Calculated properties

r2SCAN+rVV10 predicts that monoclinic SrPdPtBi$_2$ in P2$_1$/m, monoclinic has an interband ε2 (3 eV) of 11 and an interband ε2 (5 eV) of 7.6. r²SCAN predicts that monoclinic Pd$_8$PtGe$_2$ in C2/m, monoclinic has an interband ε2 (3 eV) of 11 and an interband ε2 (5 eV) of 5.9.